Task: estimate the r²SCAN+D3(BJ)-ATM result for Nb3CN2 (Amm2).
Answer: density of states within about 0.4 eV of the Fermi level 0.400 states/eV per atom

Task: estimate the RPBE+U result for an O-for-N substitution (O_N) (next to 6 Ti) in Hf2Ti3N5 (I4/mmm, tetragonal) (with 10% oxygen).
Answer: density of states within about 0.4 eV of the Fermi level 0.376 states/eV per atom

Q: What does revPBE give for Ta2NbCN2 (Amm2, orthorhombic)?
A: The density of states within about 0.4 eV of the Fermi level is 0.238 states/eV per atom.

Q: What does DFT-PBE give for VWCN (R3m, rhombohedral)?
A: The density of states within about 0.4 eV of the Fermi level is 0.493 states/eV per atom.

Q: What does DFT-PBE give for In2PSb (R3m, rhombohedral)?
A: The density of states within about 0.4 eV of the Fermi level is 0.054 states/eV per atom.

Q: What does DFT-r2SCAN give for Bi substituting for W (site 1 of 7) in TaW7N8 (Pm) (1 in 14)?
A: The density of states within about 0.4 eV of the Fermi level is 0.312 states/eV per atom.

Q: What does LAK give for a substitutional Ru dopant (Ru_Co) in face-centered cubic Co (with 3.7% ruthenium)?
A: The density of states within about 0.4 eV of the Fermi level is 0.624 states/eV per atom, the spin polarisation near the Fermi level is -61.36 %, the net spin moment of the cell is 50.82 μB and the largest spin moment on one atom is 1.990 μB.

Q: What does DFT-r2SCAN give for neutral Nb on the Pt site (Nb_Pt) in A15 Nb3Pt (Pm-3n, cubic) (32 atoms/cell)?
A: The density of states within about 0.4 eV of the Fermi level is 0.882 states/eV per atom.

Q: What does DFT-PBE give for a neutral Al vacancy (V_Al) (next to 8 Al, 1 Nb and 3 Ta) in TaNbAl6 (C2/m, monoclinic) (24 atoms/cell)?
A: The density of states within about 0.4 eV of the Fermi level is 0.379 states/eV per atom.

Q: What does DFT-r2SCAN give for a neutral I interstitial (I_i) in La2Al2I (P63/mmc, hexagonal) (40 atoms/cell)?
A: The density of states within about 0.4 eV of the Fermi level is 0.451 states/eV per atom.

Task: estimate the DFT (LDA) result for Zr3Si3N8 (R-3m, rhombohedral).
Answer: density of states within about 0.4 eV of the Fermi level 0.088 states/eV per atom

Q: What does DFT-PBE give for Au substituting for Pt in FeCoPtNi (Pmmm) (under -1% of biaxial strain in the (001) plane ({001} on the underlying tetragonal axes), 25% Au)?
A: The density of states within about 0.4 eV of the Fermi level is 0.808 states/eV per atom, the spin polarisation near the Fermi level is -52.14 %, the net spin moment of the cell is 21.99 μB and the largest spin moment on one atom is 2.899 μB.

Task: estimate the DFT-PBE result for Au3AgIn (P3m1, trigonal) (remark: doubtful).
Answer: density of states within about 0.4 eV of the Fermi level 0.317 states/eV per atom

Q: What does DFT-PBEsol give for Ru3Rh2Al5 (C2/m) (remark: doubtful)?
A: The density of states within about 0.4 eV of the Fermi level is 0.453 states/eV per atom.

Task: estimate the DFT-PBEsol result for a sheet of ZrSnS2Se2 (remark: doubtful).
Answer: density of states within about 0.4 eV of the Fermi level 0.165 states/eV per atom

Q: What does DFT-PBE give for a substitutional Ge dopant (Ge_Sb) in rhombohedral Sb (with 3.12% germanium) (remark: doubtful)?
A: The density of states within about 0.4 eV of the Fermi level is 0.194 states/eV per atom.